ωB97X-D3(BJ) predicts that the formation of RuH2(SiH2Cl)Cl(PF3)3 from RuH2(PF3)3 and SiH2Cl2 by gas-phase oxidative addition (remark: an atom bridges the metal and another atom in the product) has a Hirshfeld charge of the ruthenium atom in the product of 0.05 e.